the transition state of the gas-phase ligand exchange Ir(MeCp)(chd) + Al(CH3)3 → Ir(CH3)(chd) + Al(MeCp)(CH3)2 (singlet path, step 1 of 2; chd: 1,3-cyclohexadiene) was studied in ωB97X-D3(BJ), where its length of the Ir–C bond that is cleaved in the reaction equals 2.18 Å, its Mayer bond order of the Ir–C bond broken in the reaction equals 1.39, its length of the Al–C bond that is cleaved in the reaction equals 2.00 Å, its Mayer bond order of the Al–C bond broken in the reaction equals 0.93, its r(Ir–C) for the bond made in the reaction equals 2.73 Å and its Mayer bond order for the iridium–carbon bond established in the course of the reaction equals 0.17.

A substitutional copper impurity (CuC) in cubic diamond (C) (neutral charge state, spin magnetic moment 3 μB) was studied in PBEsol (partly with r²SCAN force constants) + T-matrix and Boltzmann transport (remark: the same calculation in r2SCAN missed its lab check; leaves out scattering by the defect's spin or reorientation; from a small supercell, whose images affect the defect strongly), where its kL (300 K, defect conc. 1e17 cm⁻³) equals 2290 W/(m K), its lattice component of the thermal conductivity at 300 K with 1 × 10¹⁸ defects per cm³ equals 2150 W/(m K), its phonon thermal conductivity at 300 K and a defect density of 1 × 10¹⁹ cm⁻³ equals 1560 W/(m K) and its κL at 300 K with 1 × 10²⁰ defects/cm³ equals 594 W/(m K).

CH3NCH2 adsorbed on Si-terminated IrSi(011) (axes b < a < c) was studied in RPBE//rev-vdW-DF2 (remark: the same calculation in rev-vdW-DF2 missed its lab check), where its ΔE_ads (negative for stable adsorption) equals -0.85 eV and its formation energy relative to CH4(g), NH3(g) and H2(g) equals 2.47 eV.

Within r²SCAN on r²SCAN+rVV10 geometries, a surface Mo atom (bonded to 2 O, H and 10 Mo; 1.1 Å below the adsorbate-free surface's top heavy atom) beside reacted HBr (split into Br (on Mo) and H (on Mo)) on O-covered Mo(110) (0.50 ML, threefold sites, 2×1) (at a coverage of 0.89/nm²) (remark: other products may be lower) is found to have a Q_Bader of Mo (ground state) of 0.74 e and a Q_Bader of Mo (final state, incl. core-hole charge) of 0.27 e.